Computed values

Calculations on a surface Cu atom (bonded to O, and to Cl of the adsorbate; 0.7 Å below the adsorbate-free surface's top heavy atom; Cu-O 1.85 Å, Cu-adsorbate Cl 2.10 Å) beside reacted SiCl4 (split into Cl3Si (on Cu and O) and Cl (on Cu)) on pristine Cu₂O(111) (surface coverage 0.81 nm⁻²) with r2SCAN on r2SCAN+rVV10 geometries (remark: another termination may be more stable; the surface is metastable, as it has a lower form; includes a rearrangement of the slab; other products may be lower) yield a Bader effective charge of copper in the ground state of 0.50 e and an atoms-in-molecules (AIM) charge on Cu with the core vacancy present and its charge counted of 1.04 e.
Calculations on a surface Cu atom (bonded to 8 Cu, and to O of the adsorbate; 0.1 Å above the adsorbate-free surface's top heavy atom; one of 2 alike) beside intact adsorbed hexafluoroacetylacetone (enol) on pristine copper (100) substrate (surface coverage 0.99 nm⁻²) with r2SCAN on r2SCAN+rVV10 geometries yield a Bader effective charge of copper in the ground state of 0.19 e, an atoms-in-molecules (AIM) charge on Cu with the core vacancy present and its charge counted of 0.68 e and a difference between the highest and lowest initial-state Cu 2p3/2 shifts of like atoms of 0.09 eV.